Calculated properties

With rev-vdW-DF2, we obtain for the band of the bend of OH bonded to Ga (one mode per cell) at the reacting site before the step O-SnMe3* + H2O → O-SnMe2(OH)* + CH4 (earlier: SnMe4 binds at O-H and loses Me as CH4) on amorphous InGaZnO$_{4}$ surface model (OH coverage = 6.9 nm⁻²) (1.2 nm² per periodic cell) (remark: such values missed their lab check in r2SCAN+rVV10; one small patch, and a learned potential made the glass) a band position (harmonic approximation) of 813 cm^-1.

Calculations on the band of the Si-O stretch of OH bonded to Si (mixed with the motion of the slab's own bonds; 4 modes per cell) at the reacting site after the step O-H* + SiMe3Cl → O-SiMe2Cl* + CH4 on low-cristobalite SiO$_{2}$(101) (single-silanol coverage: 4.9 nm⁻²) (1.6 nm² per periodic cell) with DFT-PBEsol (remark: such values missed their lab check in r2SCAN+rVV10; the product may have lower forms) yield an intensity-weighted average harmonic wavenumber of 957 cm^-1.

Calculations on the cobalt interstitial next to a substitutional boron atom (Co$_\text{i}$–B$_\text{Si}$) in Si (charge 0, C3v symmetry, local vibrational mode: the 2nd highest of 2, 2-fold degenerate) with DFT (r2SCAN) (remark: less sure, as it changed much in a smaller cell) yield a harmonic wavenumber ν̃ of 525 cm^-1.

With r2SCAN+rVV10, we obtain for the band of the antisymmetric Mo-O stretch of O bonded to Hf and Mo (the higher in wavenumber of 2 such; 2 modes per cell) at the reacting site after the step O-H* + O-MoO2Cl* → (O)2MoO2* + HCl (earlier: MoO2Cl2 binds at O-H and loses Cl as HCl) on hydroxylated m-HfO$_{2}$($\bar{1}$11) (2.3 terminal OH and 2.3 μ-OH per nm²) (1.3 nm² per periodic cell) (remark: such values missed their lab check in r2SCAN+rVV10; other bonds also changed, which the equation doesn't show; the product may have lower forms) an intensity-weighted average harmonic wavenumber of 778 cm^-1 and a harmonic freq. (deuterated, H → D) of 753 cm^-1.

Calculations on the band of the symmetric Mo-Cl stretch of Cl bonded to three Mo (mixed with the symmetric W-Cl stretch of Cl bonded to Mo and W; one mode per cell) at the reacting site after the step WCl5 → WCl4* + Cl* on clean Mo(110) surface (1.1 nm² per periodic cell) with rev-vdW-DF2 (remark: such values missed their lab check in r2SCAN+rVV10; the product may have lower forms) yield a band position (harmonic approximation) of 297 cm^-1.

Calculations on the beryllium interstitial next to substitutional beryllium on the gallium site (Be$_\text{i}$–Be$_\text{Ga}$) in GaN (charge +1, Cs symmetry, local vibrational mode: the 3rd highest of 10) with HSE06 at r2SCAN's lattice (remark: may lie within the host's longitudinal optical band) yield a harmonic wavenumber ν̃ of 766 cm^-1.

Calculations on the band of the Mo-N stretch of N bonded to two C and Mo (mixed with the skeletal bend at Mo bonded to four N; the higher in wavenumber of 2 such; one mode per cell) at the reacting site after the step N-H* + Mo(NtBu)2(NMe2)2 → N-Mo(NtBu)2(NMe2)* + HNMe2 on (0001)-oriented β-Si$_{3}$N$_{4}$ with 6.0 NH$_{2}$ and 6.0 NH surface species per nm² (1.5 nm² per periodic cell) with r2SCAN+rVV10 (remark: such values missed their lab check in r2SCAN+rVV10; the product may have lower forms) yield a band position (harmonic approximation) of 581 cm^-1 and a harmonic freq. (deuterated, H → D) of 534 cm^-1.

With rev-vdW-DF2, we obtain for the band of the wag of CH2 bonded to C and two Ru (mixed with the twist of CH2 bonded to C and two Ru; the higher in wavenumber of 2 such; one mode per cell) at the reacting site after the step Et* → CH2=CH2* + H* (earlier: Et is adsorbed alone) on clean Ru(0001) surface (1.0 nm² per periodic cell) (remark: such values missed their lab check in r2SCAN+rVV10; the product may have lower forms) a band position (harmonic approximation) of 1057 cm^-1.